Crystal & Space group & Functional & D(E) averaged from about 0.2 eV below to about 0.2 eV above EF [states/eV per atom] \\
\hline
Pt7Sn3 & C2/m & N12 & 0.269 \\